optB88-vdW run on SrMgAg2Zn in C2 finished: density of states N(E) averaged over approximately E_F ± 0.4 eV = 0.484 states/eV per atom
r2SCAN run on Al3GaCo3 in R-3m finished: total magnetic moment per atom = 0.15 μ_B/atom
r2SCAN run on MgCs2Br4 in I4/mmm finished: average volume per atom = 37.1 Å³/atom
PBEsol run on H4MnO2Cl2 in C2/m, V_H^0 defect, 36-atom cell, chemical potentials of the pure elements (remark: not the ground state) finished: E_form = 1.31 eV
HSE06 run on Cu2HgSnTe4 in I-42m, Ag substituting for Cu, 1 in 8 finished: substitution energy E_sub = 0.16 eV
TASK run on ordered In0.5Ga0.5S0.75Te0.25 in Pm, Pb_In defect (6-fold site), 1/8 substitution finished: theoretical ε(lowest unoccupied) − ε(highest occupied) = 0.645 eV
r²SCAN+rVV10 run on Al3NiRh2 in P4/mmm finished: average volume per atom = 12.7 Å³/atom
rVV10 run on FeMnS2 in P-4m2, 2D form, 4 layers thick (remark: doubtful) finished: WF = 5.01 eV
r2SCAN run on OsZrAs(10-10) surface in P-62m, 11.3 Å thick film finished: WF = 3.81 eV
PBEsol run on AlAuPd4 in C2/m, H_i^0 defect, 36-atom supercell finished: density of states N(E) averaged over approximately E_F ± 0.4 eV = 0.526 states/eV per atom
r2SCAN run on AgFeY3(010) surface in P2_1/m, 7.6 Å thick film finished: theoretical energy band gap = 0.00 eV
r2SCAN run on Ga6Ta10N in P-31m, Ge_Ga defect, 1/12 substitution (remark: doubtful: the average over energy may be far from the value at the Fermi level itself, and can even change the other way) finished: density of states N(E) averaged over approximately E_F ± 0.4 eV = 0.348 states/eV per atom